{"compound": "isolated ruthenium adatom on an unsupported 2H-MoTe2 monolayer", "method": "r2SCAN+rVV10+SOC", "remark": "the same atoms are lower as another defect; such values missed their lab check", "transition level ε(+/0) measured from the VBM [eV]": 0.06, "transition level ε(+/0) measured down from the CBM [eV]": 0.97, "(+1/0) charge transition level relative to the vacuum level [eV]": -4.88, "transition level ε(0/-) measured from the VBM [eV]": 0.96, "transition level ε(0/-) measured down from the CBM [eV]": 0.08, "(0/-1) charge transition level relative to the vacuum level [eV]": -3.98}